Computed values

With r²SCAN, we obtain for Cs2Rb7I9 [Amm2, orthorhombic] a volume per atom of 58.0 Å3/atom. Calculations on ordered Hf0.5Zr0.5O2 [Pm, monoclinic] with r²SCAN yield a volume per atom of 11.3 Å3/atom. Calculations on CsCo2F7 [Pbam] with r²SCAN yield a volume per atom of 15.1 Å3/atom. With r2SCAN+rVV10, we obtain for LiF·H2O [P2, monoclinic] a volume per atom of 7.6 Å3/atom. Calculations on MnCuSb2 [P-3m1, trigonal] with r²SCAN yield a volume per atom of 20.2 Å3/atom. With PBE+U, we obtain for ordered Mg0.5Cd0.5MnO2 [Cmmm, orthorhombic] a volume per atom of 11.5 Å3/atom. With HSE, we obtain for RbPaS3 [Pm-3m] a volume per atom of 28.7 Å3/atom. Calculations on PaOF3 [C2/m, monoclinic] with r2SCAN+rVV10 yield a volume per atom of 14.1 Å3/atom.